{"compound": "L12-ordered Pd3Co", "method": "SevenNet-0 (machine-learned potential)", "mixing enthalpy (reference states: Pd and Co, both in space group Fm-3m) [meV per atom]": 42.78}